Calculated properties

EAM (force field) predicts that Ta2W9Mo in P-3m1 (+0.8% biaxial strain in the (11-20) plane) has a volume of 16.3 Å³ per atom.
MACE-MPA-0 (machine-learned potential) gives ordered Sn1.5Si1.5Pb in P3m1 a volume of 30.7 Å³ per atom.
AM05 gives InAl3N3Sb in Cm a density of states within about 0.2 eV of the Fermi level of 0.226 states/eV per atom.
LDA gives MnRhCoSi in F-43m (-1% biaxial strain in the (001) plane) an orbital moment of the most magnetic element of 0.034 μB.